{"formula": "monoclinic (P21/c) ZrO2 with Al on 3.12% of the cation sites, Sc on 3.12% of the cation sites and compensating vacancies on 1.56% of the O sites", "case": "stress-free, one quasi-random Zr30AlScO63 cell", "xc": "r2SCAN meta-GGA", "remark": "not checked against measurements", "mean electronic dielectric constant": 4.78}
{"formula": "tetragonal (P42/nmc) ZrO2 with Gd on 6.25% of the cation sites and compensating vacancies on 1.56% of the O sites", "case": "clamped to the polar phase's (001) plane at +1% biaxial strain, in its own lowest orientation, one quasi-random Zr30Gd2O63 cell", "xc": "r2SCAN meta-GGA", "remark": "not checked against measurements; the tetragonal cell is distorted, and is tetragonal only on average", "mean electronic dielectric constant": 4.87}
{"formula": "t-phase ZrO2 (P42/nmc) with 12.5% Gd (cation-site basis) and 3.12% compensating O vacancies (O-site basis)", "case": "0% biaxial strain relative to the polar phase's (111) plane, lowest-energy orientation for this phase, one Zr28Gd4O62 SQS cell", "xc": "r²SCAN+rVV10", "remark": "not checked against measurements; the tetragonal cell is distorted, and is tetragonal only on average", "mean electronic dielectric constant": 4.96}
{"formula": "Pca2₁ Hf0.5Zr0.5O2 with 18.8% Sm on cation sites, compensated by vacancies on 4.69% of O sites", "case": "0 GPa, Hf13Zr13Sm6O61 quasirandom supercell, single configuration", "xc": "HSE06 hybrid DFT", "remark": "not checked against measurements; the polar phase is strongly distorted; a more distorted form of the stress-free polar phase is lower", "mean electronic dielectric constant": 4.38}
{"formula": "(La, Ta) co-doped monoclinic Hf0.5Zr0.5O2 (P21/c) with 3.12% La and 3.12% Ta on the cation sites", "case": "0 GPa, Hf15Zr15LaTaO64 quasirandom supercell, single configuration", "xc": "DFT-LDA", "remark": "not checked against measurements", "mean electronic dielectric constant": 5.18}
{"formula": "monoclinic ZrO2, space group P21/c, doped with strontium (9.38% of cation sites) and containing 4.69% compensating oxygen vacancies", "case": "0 GPa, Zr29Sr3O61 quasirandom supercell, single configuration", "xc": "HSE06 hybrid DFT", "remark": "not checked against measurements", "mean electronic dielectric constant": 4.33}
{"formula": "ZrO2 (polar orthorhombic, No. 29) doped with Y and W on 12.5% and 6.25% of the cation sites respectively", "case": "0 GPa, Zr26Y4W2O64 quasirandom supercell, single configuration", "xc": "r2SCAN meta-GGA", "remark": "not checked against measurements", "mean electronic dielectric constant": 4.99}
{"formula": "tetragonal (P42/nmc) HfO2 with Mn on 6.25% of the cation sites and compensating vacancies on 3.12% of the O sites", "case": "stress-free, one quasi-random Hf30Mn2O62 cell", "xc": "r²SCAN+rVV10", "remark": "not checked against measurements; the tetragonal cell is distorted, and is tetragonal only on average", "mean electronic dielectric constant": 4.71}
{"formula": "tetragonal P42/nmc HfO2 with Ba and Mo substituting 6.25% and 6.25% of the cations, respectively", "case": "0 GPa, Hf28Ba2Mo2O64 quasirandom supercell, single configuration", "xc": "DFT-LDA", "remark": "not checked against measurements; the tetragonal cell is distorted, and is tetragonal only on average", "mean electronic dielectric constant": 5.36}
{"formula": "polar orthorhombic (Pca21) Hf0.5Zr0.5O2 with Lu on 12.5% of the cation sites and Nb on 12.5% of the cation sites", "case": "stress-free, one quasi-random Hf12Zr12Lu4Nb4O64 cell", "xc": "DFT-LDA", "remark": "not checked against measurements", "mean electronic dielectric constant": 5.50}
{"formula": "monoclinic (P21/c) Hf0.5Zr0.5O2 with W on 6.25% of the cation sites and compensating vacancies on 3.12% of the cation sites", "case": "stress-free, one quasi-random Zr15Hf14W2O64 cell", "xc": "r2SCAN meta-GGA", "remark": "not checked against measurements", "mean electronic dielectric constant": 4.80}
{"formula": "orthorhombic Pca2_1 Hf0.5Zr0.5O2 with Al and Ge on 6.25% and 3.12% of the cation sites and compensating V_O on 1.56% of the O sites", "case": "0 GPa, Zr15Hf14Al2GeO63 quasirandom supercell, single configuration", "xc": "HSE06 hybrid DFT", "remark": "not checked against measurements; the polar phase is strongly distorted", "mean electronic dielectric constant": 4.44}